Computed values

HSE06 ΔSCF on r²SCAN+rVV10 geometries predicts that an O atom (bonded to C, and to Hf of the surface) of intact adsorbed acetone on bare monoclinic HfO2(-111) (coverage 0.76 per nm²) (remark: not checked against measurements; a bond of the surface opens) has a core-level O 1s binding-energy shift (relative to O bonded to C in gaseous acetone) of -2.00 eV. LAK ΔSCF on r²SCAN geometries predicts that an O atom (of a hydroxyl; neighbours Zn at 2.04 Å (which has 5 O), Zn at 2.06 Å (4 O), In at 2.21 Å (5 O); H at 0.984 Å; 0.98 Å from the defect) at two interstitial H from a split H2 (charge 0; as one H on metal and a hydroxyl; the metals nearest to either H are Zn at 1.7 Å, In at 2.1 Å, Zn at 2.5 Å, Zn at 2.5 Å and In at 2.7 Å) in non-crystalline InGaZnO<sub>4</sub> formed by cooling at 270 kelvin per picosecond (remark: a learned potential made the glass) has an O 1s core-level binding energy shift relative to the O average in the defect-free film of 1.63 eV. RPBE ΔSCF on r²SCAN+rVV10 geometries predicts that an O atom (in Cl3MoO; bonded to Mo) of the adsorbed product of the step MoOCl4 → MoOCl3* + Cl* on bare Rh(111) (coverage 1.01 per nm²) (remark: not checked against measurements; the product may have lower forms) has a BE(O 1s) + Φ(adsorbate-free surface) − BE(O 1s, O bonded to Mo in MoOCl<sub>4</sub> gas) of -4.10 eV. LAK ΔSCF on r²SCAN geometries predicts that an O atom (of a hydroxyl; neighbours Zn at 2.07 Å (which has 4 O), In at 2.27 Å (6 O), In at 2.37 Å (6 O); H at 0.970 Å; 0.97 Å from the defect) at interstitial H (charge +1; as a hydroxyl; nearest metals Zn at 2.4 Å, In at 2.7 Å, In at 2.7 Å, In at 2.8 Å and Zn at 2.9 Å) in amorphous In-Ga-Zn oxide (In:Ga:Zn = 2:1:2) (remark: a learned potential made the glass; without the cell's charged background, about 0.2 eV higher per unit of positive charge) has an O 1s core-level binding energy shift relative to the O average in the defect-free film of 1.78 eV. PBEsol ΔSCF on r²SCAN+rVV10 geometries gives a surface O atom (bonded to H and 3 La; donating an H bond to O; 0.8 Å below the adsorbate-free surface's top heavy atom) beside reacted HCOOH (split into CHO2 (on La) and H (on O)) on hydroxylated hexagonal La<sub>2</sub>O<sub>3</sub>(0001) with a surface OH concentration of 10.0 × 10¹⁴ cm⁻² (adsorbate coverage of 0.83 per nm²) (remark: its lab check passed, but had no case like this; one of several forms of this termination; the surface is metastable, as it has a lower form; the substrate's O line converged slowly; other products may be lower; a little less sure, as it converged slowly) an oxygen 1s core-electron binding energy shift (ΔCEBE) from the same level in the substrate of 1.57 eV. HSE06 ΔSCF on r²SCAN geometries predicts that an O atom (of a hydroxyl; neighbours Ga at 2.10 Å (which has 5 O), In at 2.18 Å (5 O), In at 2.32 Å (6 O); H at 0.976 Å; 0.98 Å from the defect) at interstitial H (charge -1; as a hydroxyl; nearest metals Ga at 2.5 Å, Ga at 2.6 Å, In at 2.6 Å, Ga at 2.8 Å and In at 2.8 Å) in amorphous In-Ga oxide (In:Ga = 1:2) (remark: a learned potential made the glass; metals trap two of the electrons, and in HSE06 such forms are almost never as stable as charge +1; includes a lasting rearrangement of the glass; without the cell's charged background, about 0.2 eV higher per unit of positive charge) has an O 1s core-level binding energy shift relative to the O average in the defect-free film of 1.57 eV. LAK ΔSCF on r²SCAN geometries predicts that an O atom (of a hydroxyl; neighbours Ga at 1.86 Å (which has 4 O), Zn at 1.97 Å (4 O); H at 1.018 Å; 1.02 Å from the defect) at interstitial H (charge +1; as a hydroxyl; nearest metals Ga at 2.2 Å, Zn at 2.3 Å, Zn at 2.3 Å, Zn at 2.7 Å and Zn at 2.8 Å) in amorphous In-Ga-Zn-O (In:Ga:Zn = 1:3:6) (remark: a learned potential made the glass; includes a lasting rearrangement of the glass; without the cell's charged background, about 0.2 eV higher per unit of positive charge) has an O 1s core-level binding energy shift relative to the O average in the defect-free film of 1.29 eV. PBEsol ΔSCF on HSE06 geometries predicts that an O atom (bonded to 1 C at 1.42 Å and 1 Si at 1.62 Å with an angle of 138°; 3.0 Å from the defect's centre; 0.6 Å into the amorphous SiO2 from the interface at the C face (000-1) of 4H-SiC) at interstitial H (charge +1; 0.2 Å into the amorphous SiO2 from the interface at the C face (000-1) of 4H-SiC) in a stack of nitrided SiO2 on the polar faces of 4H-SiC (remark: atoms' shifts narrowly missed their lab check; one small model of the interface) has an O 1s chemical shift from the average binding energy in the bulk-like region of the amorphous SiO<sub>2</sub> in the absence of the defect of 0.19 eV, an O 1s core-level shift in the initial-state approximation, relative to the average for atoms inside the amorphous SiO<sub>2</sub> in the absence of the defect of 0.99 eV and a core-hole screening part of the oxygen 1s XPS peak shift from the mean position inside the defect-free amorphous SiO<sub>2</sub> layer of -0.80 eV.